Computed values

zinc-blende GaAs (space group F-43m), Zn on Ga's site next to interstitial Li, charge 0; DFT-r2SCAN (remark: such values missed their lab check, which had only other elements; one k-point can split like atoms by about 0.3 eV); initial-state Ga 2p core-level shift (CLS) in binding energy vs. pristine bulk, mean over 4 atoms 3.2 Å from the defect centre: 0.06 eV; defect-induced change in the 2p binding energy of one gallium atom 4.3 Å from the center of the defect (initial-state model, relative to the perfect crystal): 0.14 eV; initial-state Ga 2p core-level shift (CLS) in binding energy vs. pristine bulk, mean over 3 atoms 5.1 Å from the defect centre: -0.11 eV; initial-state Ga 2p core-level shift (CLS) in binding energy vs. pristine bulk, mean over 2 atoms 5.9 Å from the defect centre: 0.15 eV